Computed values

Formula & System & Functional & B local-mode frequency, lower of two normal to the migration path, host frozen [cm-1] & Larger of the two boron normal-mode frequencies transverse to the reaction path with the host immobilized [cm-1] \\
\hline
the transition state for diffusion of B into the Rh(110) surface & 1.6 B atoms/nm², between its most stable site up to 2.15 Å deep and that 2.15 to 4.3 Å deep & rev-vdW-DF2 & 437 & 860 \\